DFT results

The vacancy–nitrogen complex (v_O–N_O) in MgO (in the q = -1 charge state) was studied in r2SCAN (remark: leaves out electrons in basins with no nucleus), where its avg. Bader charge (2 Mg sites, 1.5 Å from defect center) equals 1.62 e, its avg. Bader charge (2 Mg sites, 2.5 Å from defect center) equals 1.66 e, its avg. Bader charge (2 Mg sites, 2.6 Å from defect center) equals 1.63 e, its avg. Bader charge (2 O sites, 2.6 Å from defect center) equals -1.69 e, its avg. Bader charge (4 Mg sites, 3.3 Å from defect center) equals 1.64 e and its avg. Bader charge (2 O sites, 3.3 Å from defect center) equals -1.69 e.